We ran rev-vdW-DF2 on adsorbed H atom on the Ru/Si-terminated RuSi(110) surface (CsCl-type lattice) pre-dosed with 12.3 O per nm² (0.97 nm² cell) (remark: the surface itself rearranges; an adsorbed state may be short-lived; the layer has a lower arrangement that the search missed; the search may have missed a lower arrangement of the layer; may include a further rebuilding of the surface) and found that its d(H_ads–Ru_surf), shortest is 1.70 angstrom.